Simulation summary

compound & space group & functional & remark & net magnetic moment [μB/atom] \\
\hline
NiWSiO6 & P1 & r²SCAN+U & - & 0.00 \\
SrLaFe3O7 & P2_1 & r²SCAN+U & - & 0.00 \\
TiIn2C & P4/mmm & r²SCAN & - & 0.00 \\
TiCu5 & F-43m & r²SCAN & - & 0.00 \\
YZnON & P3m1 & r²SCAN & - & 0.00 \\
Li5SbTe & I4_1md & r²SCAN+rVV10 & - & 0.00 \\
ScB3O6 & R3 & r²SCAN & - & 0.00 \\
Ag2ZnPtS4 & P2_1/c & r²SCAN+rVV10 & - & 0.00 \\
Zr3O & Cccm & r²SCAN & - & 0.00 \\
KTl8YTe6 & I4/m & r²SCAN+rVV10 & - & 0.00 \\
Sr2PtHg & Amm2 & r²SCAN+rVV10 & - & 0.00 \\
Ni6Pd8In & P-3 & r²SCAN & the magnetic order is undecided & 0.35 \\
Sc2Sn & I4/mmm & r²SCAN & - & 0.22 \\
A15 Nb3Al & Pm-3n & GGA-PBEsol & - & 0.00 \\
BiMoO3 & R3c & r²SCAN+rVV10 & - & 0.00 \\
Ni11Sb & P-3m1 & GGA-PBEsol & - & 0.38 \\
Sc3InSe6 & P3m1 & r²SCAN+rVV10 & - & 0.00 \\
MnAlB3O7 & C2/m & r²SCAN+U & the magnetic order is undecided & 0.00 \\
Zr(CN2)2 & Pnnm & r²SCAN+rVV10 & - & 0.00 \\
Mg3Cd2O5 & R-3m & r²SCAN & - & 0.00 \\
MgPdV2O6 & P1 & r²SCAN+U & the magnetic order is undecided & 0.00 \\
CsTe3I & C2 & r²SCAN & - & 0.00 \\
orthorhombic perovskite yttrium cobaltite & - & r²SCAN+U & - & 0.00 \\
MgCoTe3 & P4/mmm & r²SCAN+rVV10 & - & 0.31 \\